Computed values

Calculations on Y5Ni2Bi (I4/mcm) with PBE yield a maximum spin magnetic moment on a single atom of 0.000 μ_B.
Calculations on H4FeO2Cl2 (C2/m) (+1% biaxial strain in the (010) plane) with HSE06 yield a maximum spin magnetic moment on a single atom of 3.410 μ_B.
With PW91, we obtain for trigonal CdEuP2Zn (P3m1) (+1.5% equibiaxial strain in (11-20)) a maximum spin magnetic moment on a single atom of 6.742 μ_B.
Calculations on rhombohedral O6Sc2TiY (R32) (5 GPa) with mBJ yield a maximum spin magnetic moment on a single atom of 0.871 μ_B.
Calculations on orthorhombic AlBi2CoO6 (Pmm2) with HSE06 (remark: not the ground state) yield a maximum spin magnetic moment on a single atom of 3.058 μ_B.
Calculations on TlVOF4 (P21/c) with PBE+U yield a maximum spin magnetic moment on a single atom of 0.000 μ_B.
Calculations on NaCl-type iron mononitride (using the VN cell parameters) with HSE06 yield a maximum spin magnetic moment on a single atom of 3.809 μ_B.
With PBE, we obtain for antiperovskite AlCGd3 ((001)-plane biaxial strain: +1%, cell clamped out of plane) a maximum spin magnetic moment on a single atom of 6.821 μ_B, a strain energy of 2.343 meV per atom and a mean in-plane normal stress in the tension-positive convention of 1.687 GPa.